DFT results

[r²SCAN+rVV10] monoclinic (P21/c) ZrO2 with Nd on 6.25% of the cation sites and compensating vacancies on 1.56% of the O sites, clamped to the polar phase's (001) plane at -2% biaxial strain, in its own lowest orientation, one quasi-random Zr30Nd2O63 cell: effective number of nearest neighbors of Nd = 6.1, average first-shell bond length of Nd = 2.309 Å, effective number of nearest neighbors of Zr = 6.6, average first-shell bond length of Zr = 2.124 Å, effective number of nearest neighbors of O = 3.3, average first-shell bond length of O = 2.128 Å